Simulation summary

ordered Hf$_{0.5}$Zr$_{0.5}$O$_2$ in No. 7, Ta at the Hf position, polar orthorhombic phase, Hf and Zr in alternate (001) planes, charge -2, spin 1/2, about C1 symmetry, nucleus: Zr with 7 O at 2.04 to 2.25 Å, 3.4 Å from the atom with the most spin
functional: r²SCAN on HSE06 geometries
remark: not checked against measurements; this charge is never the stable one
quadrupolar coupling constant of ⁹¹Zr: 24.4 MHz

m-hafnium oxide, N–Zr defect pair (N$_{O}$–Zr$_{Hf}$), charge +2, spin 1/2, on the O site with 3 Hf at a mean 2.08 Å, about C1 symmetry, nucleus: Hf with 7 O at 2.06 to 2.28 Å, 3.09 Å from the atom with the most spin
functional: DD-PBE0 on HSE06 geometries
local spin population from Voronoi analysis: 0.006 electrons

fluorinated r-GeO$_2$(110) with 5.6 terminal F and 5.6 μ-F per nm², etch step *GeF2 + *O + HF(g) + HF(g) → *GeF2-F + *O-H + HF(g) (HF splitting its H-F bond over GeF2 and O, with a second HF as the proton's relay), one Ge whose initial neighbour distances are O 1.84, O 1.84, O 1.86, O 1.86, F 1.92, F 1.92 Å, in a 1.07 nm² cell
functional: r²SCAN+rVV10
remark: not checked against measurements; other bonds change too; sensitive to the slab's thickness; the product isn't quite the equation's
reverse barrier from the adsorbed products: 0.14 eV

bare Cu(100), one impact of a neutral 25 eV Ar atom, incident along the normal, aimed at a point 0.1 Å from the highest Cu atom, on a line that passes 0.10 Å from Cu at the top and 1.69 Å from Cu 1.8 Å below the top, slab at 0 K
functional: RPBE on r²SCAN geometries
remark: not checked against measurements; one trajectory, not a mean; too near zero to tell its sign
energy of the relaxed post-impact slab and all outgoing species at rest, relative to the initial slab plus the isolated projectile: -0.69 eV

Ru(0001) (clean), band of the C-C stretch of CH3 bonded to C (mixed with the rock of CH3 bonded to C; the highest in wavenumber of 4 such; 2 modes per cell) at the reacting site after the step SiH3(NiPr2) → SiH3* + NiPr2*, lateral cell size 1.0 nm²
functional: rev-vdW-DF2
remark: not checked against measurements; the product may have lower forms
I$_{IR}$ per cell (E ⊥ surface): 2.2 km/mol

hydroxylated monoclinic ZrO$_2$ ($\bar{1}$11) facet with 4.5 μ-OH groups per nm², Hf atom (in C16H41HfN4; bonded to 4 N, and to O of the surface) of reacted Hf(NEt2)4 (turned into C16H41HfN4 (with H from the slab, on O)), at a coverage of 0.56/nm²
functional: r²SCAN+rVV10
remark: other products may be lower
smallest bonded Hf–N distance: 2.03 angstrom
longest Hf-N bond distance: 2.40 angstrom
bond length between adsorbate Hf and surface O: 2.16 angstrom
Δz above the uppermost heavy atom of the adsorbate-free surface: 3.0 angstrom

otherwise hydrogen-saturated 2×1 silicon (001) surface, band of the antisymmetric Ge-H stretch of GeH3 bonded to Si (2 modes per cell) at the reacting site after the step Ge2H6(g) → GeH3* + GeH3* (at the two atoms of one dimer (bare Si and bare Sn)), lateral cell size 2.4 nm²
functional: PBEsol
remark: not checked against measurements; the product may have lower forms; rough, from few k-points
IR intensity per cell summed over both in-plane directions: 290 km/mol

dissociation of adsorbed SiCl$_4$ into SiCl$_3$* and Cl* on Si-terminated NbSi$_2$(10$\bar{1}$2) bearing 6.5 CH$_3$ per nm², simulation cell of 1.53 nm² in the surface plane
functional: optB88-vdW//rev-vdW-DF2
remark: the same calculation in rev-vdW-DF2 missed its lab check on clean surfaces' barriers; the surface itself rearranges; the barrier may be too high, as the path starts above the reactants' lowest state; may include a further rebuilding of the surface; the barrier may be too low, as DFT didn't follow the whole path
forward barrier E$_a$,fwd, referenced to the adsorbed reactant: 1.49 eV

amorphous In-Ga-Zn oxide (In:Ga:Zn = 4:1:1), nearest metal to an H on metal at interstitial H (charge -1)
functional: LAK ΔSCF on r²SCAN geometries
remark: not checked against measurements; a learned potential made the glass; some sites aren't minima in HSE06; some sites include a lasting rearrangement of the glass; most sites probably have a lower form
1-standard-deviation spread of the In 3d XPS chemical shift over the 15 sites at which that atom is indium: 0.19 eV

hafnium nitride in No. 225, vacancy-mediated migration of Be, substitutional on the Hf site, paired with V_Hf
functional: optB86b-vdW on r²SCAN geometries
remark: not checked against measurements
solute–vacancy binding energy (positive = attractive): 0.31 eV

one Pt atom on free-standing single-layer trigonal-prismatic (1H) MoS$_2$ with one top-face S vacancy, at 6% biaxial tensile strain
functional: RPBE on r²SCAN+rVV10 geometries
remark: the same calculation in r2SCAN+rVV10 missed its lab check
energy change from an adatom on the pristine sheet to the most stable site: -2.85 eV
ΔE$_{TS}$ for passing through the sheet (ref. adatom on pristine sheet): -0.35 eV

2H-aluminum nitride, Pd at the Al position, charge +1, spin 1, about C3v symmetry, nucleus: N with 3 Al at 1.88 to 1.91 Å and 1 Pd at 2.04 Å, 2.04 Å from the atom with the most spin, mean of 3 alike
functional: HSE06
¹⁴N A-tensor eigenvalue of smallest magnitude: 0.56 MHz
¹⁴N A-tensor eigenvalue of intermediate magnitude: 4.53 MHz
¹⁴N HFC tensor principal value of greatest magnitude: 23.2 MHz
core spin-polarisation contribution to the ¹⁴N Fermi contact term: -8.47 MHz

a Si dangling bond (backed by two N and one O) with B in place of the Si near the interface of Si2N2O on Si(001), 3.5 Å into the amorphous Si2N2O from interface 1
functional: HSE06
remark: one site in one model
net spin magnetic moment in charge state 0: 0.00 μB
shortest bond length of the B atom, to O, charge state 0: 1.376 angstrom
intrinsic atomic orbital (IAO) partial charge of B in charge state 0: 0.51 e

diffusion of the pair of substitutional Cl and a vacancy on Si sites along the coincidence interface of tetragonal MoSi2(110) with Ti-terminated TiN(111), 4:9 coincidence cell, rotation angle 0.1°, TiN strained by 0.9% and 0.6%
functional: r2SCAN
remark: this method missed its lab check; an idealized interface
energy of the defect at the boundary minus that of the same defect in bulk MoSi$_2$: -2.49 eV

LaF$_3$(0001) facet, ligand transfer F* + TiCl4 → Cl* + TiFCl3, which hands Cl to a top La atom (originally bonded to 9 F; already with 1 Cl in place of as many F), lateral cell area of 1.33 nm²
functional: ωB97M-V//r²SCAN+rVV10
remark: r2SCAN+rVV10 missed its lab check on barriers; a lower path may exist; other bonds change too
intrinsic activation energy (relative to the adsorbed reactant): 0.38 eV
E$_{TS}$ − E$_{separated}$ reactants: -0.92 eV
reverse barrier from the adsorbed products: 0.78 eV
maximum energy climb along the path through desorption, from any state to a later one: 1.29 eV

AlTi$_2$N in No. 194, vacancy-mediated migration of vanadium, substitutional on the Al site, paired with V_Al
functional: RPBE on r²SCAN geometries
remark: not checked against measurements; an upper bound; activation energies built on it missed their lab check
migration energy in the (001) plane: 0.85 eV
energy of the highest solute–vacancy exchange transition state above the lowest-energy solute–vacancy pair: 0.75 eV

gaseous TaEtCl4, name: tetrachloro(ethyl)tantalum
functional: G0W0@ωB97X-D3(BJ)//ωB97X-D3(BJ)
remark: not checked against measurements
binding energy of occupied level 1 counted down from the HOMO, degenerate levels counted once: 10.5 eV
binding energy of occupied level 2 counted down from the HOMO, degenerate levels counted once: 11.2 eV
binding energy of occupied level 3 counted down from the HOMO, degenerate levels counted once: 11.6 eV
binding energy of occupied level 4 counted down from the HOMO, degenerate levels counted once: 12.0 eV
binding energy of occupied level 5 counted down from the HOMO, degenerate levels counted once: 12.1 eV
binding energy of occupied level 6 counted down from the HOMO, degenerate levels counted once: 12.5 eV

ruthenium monosilicide in No. 221, vacancy-mediated migration of Co, substitutional on the Si site, paired with V_Si
functional: optB86b-vdW on r²SCAN geometries
remark: the same calculation in r2SCAN missed its lab check; a structure wasn't relaxed in its final electronic state; may not be converged with the cell's size
E$_a$ for diffusion at constant c$_v$: 2.93 eV

CH$_3$CH$_2$CH$_3$* → CH$_3$CHCH$_3$* + H*, Al/Cu-terminated η2-CuAl(001), axes b < c < a
functional: rev-vdW-DF2
remark: this method missed its lab check
forward barrier E$_a$,fwd, referenced to the adsorbed reactant: 1.29 eV
transition-state energy referenced to the vapor-phase reactant: 0.99 eV

diniobium nitride in No. 162, Ga at the Nb position, chemical potentials bounded by the elemental phases or spontaneous vacancy formation, competing compounds not considered
functional: PBEsol on r²SCAN geometries
remark: not checked against measurements
defect formation energy of dissolved Ga, Nb-rich chemical potentials, bulk Ga reference: 2.27 eV
defect formation energy of dissolved Ga, N-rich chemical potentials, bulk Ga reference: 0.66 eV

osmium monosilicide in No. 221, freestanding [100]-oriented nanowire, 1.15 nm in diameter,, 24 atoms/cell, cell formula Os$_{12}$Si$_{12}$
functional: r2SCAN
remark: not checked against measurements; magnetic here, unlike the bulk, perhaps spuriously
E − E$_{bulk}$ per atom at 0 K: 0.678 eV atom⁻¹
excess energy per unit nominal surface area at 0 K: 2.46 J/m^2

magnesium oxide in No. 225, Ga–Ga defect pair (Ga$_{Mg}$–Ga$_{Mg}$), charge -1, spin 1/2, about C2h symmetry, nucleus: Mg with 6 O at 2.07 to 2.12 Å, 4.23 Å from the atom with the most spin, mean of 2 alike
functional: PBEsol on HSE06 geometries
remark: this charge is never the stable one; the isotropic part lacks core polarization
isotropic HFCC of magnesium-25: -2.65 MHz
²⁵Mg axial hyperfine parameter b (A∥ = a + 2b): -0.19 MHz

(0001) face of 4H-SiC with each surface silicon capped by a single hydrogen atom, band of the antisymmetric N-C stretch of CH3 bonded to N (mixed with the rock of CH3 bonded to N; 2 modes per cell) at the reacting site after the step Si-H* + Hf(NMe2)4 → Si-Hf(NMe2)3* + HNMe2, lateral cell size 1.0 nm²
functional: rev-vdW-DF2
remark: not checked against measurements; the product may have lower forms
I$_{IR}$ per cell (E ⊥ surface): 0.0 km/mol

an intermediate of the gas-phase reaction Ru(C2H5)Cp(CO)2 + Si(NH2)4 → Ru(C2H5)(NH2)(CO)2 + Si(NH2)3(cyclo[CHCHCHCHCH]), singlet, with both the old and the new bonds; second reactant: a molecular model of an amino group; surface modeled: silicon nitride
functional: PW6B95-D3(BJ)//ωB97X-D3(BJ)
remark: not checked against measurements
enthalpy at 298 K with respect to the infinitely separated reactants: 88.5 kJ mol⁻¹

wurtzite Al$_{0.67}$Sc$_{0.33}$N(0001) film sandwiched between two Mo(110) electrodes under short-circuit boundary conditions, 8 cation planes thick, ordered alloy with zigzag chains of the rarer cation, bcc Mo strained to fit the film, single domain, with Ti in place of the metal of the electrode's first plane at its top interface, polarized away from the top interface
functional: RPBE on r²SCAN+rVV10 geometries
remark: not checked against measurements
ΔΦ$_{Bn}$ at the top interface vs. the unmodified interface: -0.49 eV

gas-phase reaction SiF3(NEt2) → SiHF3 + EtN=CHMe
functional: PBE0-D3(BJ)
remark: not checked against measurements
one-step activation entropy at 298 K and 1 bar: -3 J/(mol K)

rutile titanium dioxide in No. 136, Ni at the Ti position, total magnetic moment 1 μB for q = -1 and 2 μB for q = -2
functional: r2SCAN
remark: depends on the cell's size; the host also self-traps holes; such energies were too low in their lab check
Franck-Condon photoionization energy for hole release from charge -1: 1.54 eV

Mo2C in Pbcn, O migration by the interstitial mechanism, in the slowest direction, along [100]
functional: r²SCAN + harmonic transition-state theory
remark: not checked against measurements; the lowest interstitial has a host atom off its site, which may take a high barrier to reach; in the undisturbed crystal it would dissolve less, bind to vacancies more strongly and perhaps move faster; most of the impurity would be trapped at vacancies, so a measured diffusivity would be lower; reaching this path from the most stable site may cost more
log10 of the diffusion coefficient in m²/s at 100 °C: -33.3
log10 of the diffusion coefficient in m²/s at 400 °C: -21.2
log10 of the diffusion coefficient in m²/s at 800 °C: -15.6
effective activation energy of diffusivity, −k$_B$ d(ln D)/d(1/T), at 400 °C: 2.00 eV
base-10 logarithm of the Arrhenius prefactor for diffusion in m²/s at 400 °C: -6.2

amorphous indium gallium zinc oxide with an atomic ratio of In:Ga:Zn = 1:4:1, O atom (bonded to 3 Ga; 3.79 Å from the defect) at an O vacancy holding two H (charge 0; as two H on metals; the missing O was bonded to 2 Ga and 1 Zn; nearest metals Ga at 1.8 Å, Ga at 2.4 Å, Zn at 2.6 Å, Ga at 3.0 Å and Ga at 3.6 Å)
functional: r2SCAN
remark: such values missed their lab check; a learned potential made the glass; includes a lasting rearrangement of the glass
NQCC C_Q for ¹⁷O: 5.29 MHz
quadrupole asymmetry parameter η: 0.23

fluorinated ZnO(10$\bar{1}$0) surface of wurtzite, 11.9 F per nm², I atom (bonded to 2 Zn of the surface) of reacted SiH2I2 (split into FH2ISi (with F from the slab, with no bond to the surface) and I (on Zn)), at a coverage of 0.75/nm²
functional: PBEsol ΔSCF on r²SCAN+rVV10 geometries
remark: not checked against measurements; the surface is metastable, as it has a lower form; other products may be lower
I 3d5/2 binding energy shift relative to I bonded to Si in gas-phase SiH$_2$I$_2$: -0.14 eV

amorphous In-Ga-Zn oxide (In:Ga:Zn = 2:1:3), O atom (bonded to 4 Zn; 3.25 Å from the defect) at an O vacancy (charge 0; the missing O was bonded to 1 Ga and 3 Zn; nearest metals Ga at 1.6 Å, Zn at 1.7 Å, Zn at 1.9 Å, Zn at 2.4 Å and Zn at 3.4 Å)
functional: r2SCAN
remark: not checked against measurements; a learned potential made the glass; with the core hole its sign may differ
O 1s binding energy shift in the initial-state approximation, relative to the O mean in the pristine film: -0.01 eV
initial-state ΔBE(O 1s) vs. the same atom without the defect: -0.11 eV

Si-Si scission by F⁻(aq) (Si model cluster: Si(SiH$_3$)(OH)$_2$-SiH$_3$), +1 explicit H2O, [etchant] = 1 M, associative route
functional: ωB97M-V/C-PCM//B3LYP-D4
remark: this method missed its lab check; with so few waters the separated reactants lie too high, so the etchant seems too reactive
G(product complex) − G(separated reactants) at 25 °C: -109.3 kJ mol⁻¹